{"formula": "orthorhombic ZrI2Cl", "sg": "Pmmn", "xc": "r2SCAN+rVV10", "magnetization M [μB/atom]": 0.0}
{"formula": "trigonal sodium nickel fluoride NaNiF4", "sg": "P312", "xc": "r2SCAN+U", "magnetization M [μB/atom]": 0.3}
{"formula": "HoErN2", "sg": "R-3m", "xc": "r2SCAN+rVV10", "remark": "4f levels left out", "calculated band gap [eV]": 0.4}
{"formula": "trigonal Ba2SeCl2", "sg": "P-3m1", "xc": "r2SCAN", "V/N [Å^3/atom]": 34}
{"formula": "tetragonal Eu2H2ICl", "sg": "P4mm", "xc": "r2SCAN", "maximum local magnetic moment [μB]": 6.75, "saturation magnetisation μ_0M_s [T]": 1.23, "energy gain of the FM state over the most stable alternative spin configuration [meV per magnetic atom]": 2}
{"formula": "tetragonal lanthanum yttrium osmium phosphide LaYOs4P4", "sg": "P4/mmm", "case": "temperature: 1600", "xc": "PET-MAD", "mean αL (300–1600 K) from uMLIP molecular dynamics [ppm/K]": 10.7, "thermal expansion anisotropy (max − min over the cell axes) from 300 K to 1600 K in MD with a universal interatomic potential [ppm/K]": 10.3}
{"formula": "hexagonal calcium europium phosphide CaEuP2", "sg": "P-62m", "xc": "r2SCAN+rVV10", "remark": "the magnetic order is undecided", "maximum local magnetic moment [μB]": 6.71, "saturation magnetisation μ_0M_s [T]": 0.82, "absolute value of the spin polarization at EF [%]": 77, "energy gain of the FM state over the most stable alternative spin configuration [meV per magnetic atom]": 1}
{"formula": "tetragonal ordered PbZr0.5Ti0.5O3", "sg": "P4mm", "xc": "r2SCANh", "calculated direct band gap [eV]": 4.02, "density ρ [g/cm^3]": 7.88, "decomposition energy (negative if stable) [meV per atom]": 24}
{"formula": "tetragonal niobium cobalt aluminum silicide Nb4Co8Al3Si", "sg": "P4/mmm", "xc": "r2SCAN", "density ρ [g/cm^3]": 7.63, "decomposition energy (negative if stable) [meV per atom]": 19, "cohesive energy of the solid [eV per atom]": 5.39, "N(EF) [per eV per atom]": 0.13}
{"formula": "rhombohedral barium metasilicate", "sg": "R-3", "xc": "r2SCAN", "magnetization M [μB/atom]": 0.0}
{"formula": "rhombohedral sodium indium sulfide NaInS2", "sg": "R-3m", "xc": "DD-r2SCANH with spin-orbit coupling", "DD-r²SCANH Eg(min. direct) − Eg(fundamental) [eV]": 0.23}
{"formula": "RbGaH2", "sg": "Pnma", "xc": "HSE06", "calculated band gap [eV]": 1.9}
{"formula": "orthorhombic cesium copper titanium sulfide CsCu3TiS4", "sg": "C222_1", "xc": "r2SCAN+rVV10", "V/N [Å^3/atom]": 20}
{"formula": "orthorhombic sodium rhenium nitride Na3ReN3", "sg": "Cmcm", "xc": "r2SCAN", "density ρ [g/cm^3]": 4.64, "cohesive energy of the solid [eV per atom]": 3.98, "N(EF) [per eV per atom]": 0.32}
{"formula": "tetragonal NaV2HTe2", "sg": "P4/mmm", "xc": "r2SCAN+rVV10", "E_f [eV per atom]": -0.6}
{"formula": "orthorhombic intermetallic Mg2Ag", "sg": "Pnma", "xc": "PBE", "calculated band gap [eV]": 0.0}